Computed values

Fe2RhCu (Cmmm, No. 65) by r²SCAN => unsigned quadrupole coupling constant (QCC) of Cu 13.0 MHz, highest-frequency Cu NQR line 6.51 MHz
PbCl2-type BaBrCl (Pnma, No. 62) by r²SCAN+rVV10 => unsigned quadrupole coupling constant (QCC) of Br 32.2 MHz, highest-frequency Br NQR line 16.5 MHz, main component Vzz of the EFG tensor at Cl -1.11 ×10²¹ V/m², quadrupole asymmetry parameter for chlorine 0.53, unsigned quadrupole coupling constant (QCC) of Cl 2.18 MHz, highest-frequency Cl NQR line 1.14 MHz
VW4Mo4 (Fmmm) by r²SCAN => unsigned quadrupole coupling constant (QCC) of Mo 0.465 MHz, highest-frequency Mo NQR line 0.134 MHz
LaCoPN (P4/nmm, No. 129) by r²SCAN => unsigned quadrupole coupling constant (QCC) of Co 42.6 MHz, highest-frequency Co NQR line 9.13 MHz, main component Vzz of the EFG tensor at P 4.06 ×10²¹ V/m², quadrupole asymmetry parameter for phosphorus 0.00, main component Vzz of the EFG tensor at N 2.22 ×10²¹ V/m², quadrupole asymmetry parameter for nitrogen 0.00